compound; space group; functional; result
AgIn2SbO6; R3; r2SCAN shifted to the HSE06 gap; "computed absorption onset relative to the band gap 0.17 eV; photon energy at which the direct absorption coefficient reaches 10 μm⁻¹ 4.09 eV; direct absorption coefficient at 589 nm 1.5 per μm; photovoltaic efficiency limit of a 0.5 μm film from direct optical transitions 21.3 %"
C3H6F3O3SSe2; P-1; r2SCAN+rVV10; "mean C Bader volume 9.2 Å³; mean H Bader volume 5.8 Å³; mean O Bader volume 17.6 Å³; mean Se Bader volume 24.7 Å³; mean S Bader volume 4.9 Å³; mean F Bader volume 15.2 Å³"